Calculated properties

Q: What does BEEF-vdW give for the (001) face of VNbO4 (space group I4_1/a, No. 88) (thickness t = 7.6 Å) (remark: doubtful: it includes the strain energy of another functional's geometry)?
A: The E_surf is 0.32 J/m².

Task: estimate the r2SCAN meta-GGA result for Ga2NP (space group P-4m2).
Answer: a 3.555 Å and unit-cell parameter c 9.723 Å

Q: What does DFT-LDA give for a neutral vacant Se site (next to 4 Ni) in Ni5GaSe8 (space group I-4m2, No. 119) (cell size N_atoms = 28)?
A: The near-Fermi-level density of states (DOS, window half-width ≈ 0.4 eV) is 0.659 states/eV per atom.

Task: estimate the MACE-MPA-0 (machine-learned potential) result for a Sn dopant on a Ga site in Rh7Ga (space group Fm-3m, No. 225) (substituted fraction x = 1/4).
Answer: ΔE_sub 0.24 eV

Task: estimate the HSE06 hybrid DFT result for MgHg2Zn2Se5 (space group I-4m2).
Answer: a 4.193 Å and unit-cell parameter c 29.80 Å

Q: What does r2SCAN meta-GGA give for Ti6W3Co2Ni (space group Cmmm) (remark: doubtful: the cells may be in different spin or electronic states, so their differences needn't come from the stated change)?
A: The mass density is 9.676 g/cm³.

Q: What does HSE06 hybrid DFT give for the (001) face of Mg5ZnGa6 (space group Immm, No. 71) (thickness t = 6.3 Å)?
A: The near-Fermi-level density of states (DOS, window half-width ≈ 0.2 eV) is 0.391 states/eV per atom.

Task: estimate the HSE03 result for the (110) face of CoPt2 (space group I4/mmm, No. 139) (thickness t = 7.6 Å).
Answer: magnetic moment 0.99 Bohr magnetons per atom